{"formula": "reaction Al(CH3)3* → Al(CH3)2* + CH3* on Al-terminated Al3Ta(110) precovered with 8.6 CH3O per nm²", "case": "1.4 nm² cell", "xc": "harmonic transition-state theory on RPBE//rev-vdW-DF2", "remark": "the layer has a lower arrangement that the search missed; the saddle has no imaginary mode on a rigid slab; the surface itself rearranges; the layer rearranges into a higher form than its reference, and a lower one may exist; getting through the layer probably has a higher barrier", "log₁₀ of the reaction probability per gas-surface collision at 300 °C, without blocking by the layer": -44.0}
{"formula": "hafnon (HfSiO4)", "case": "B_{Si}–B_{Si} complex, charge -1, spin 1/2, about C1 symmetry, nucleus: O with 1 B at 1.45 Å and 2 Hf at 2.13 to 2.23 Å, 2.51 Å from the atom with the most spin", "xc": "PBEsol on HSE06 geometries", "remark": "this charge is never the stable one", "isotropic hyperfine parameter a for ¹⁷O [MHz]": -2.41, "anisotropic part b of the ¹⁷O hyperfine interaction (A∥ = a_iso + 2b) [MHz]": -12.7, "oxygen-17 quadrupole coupling constant (QCC) [MHz]": -3.07, "net unpaired spin inside the atomic Voronoi polyhedron [electrons]": 0.082}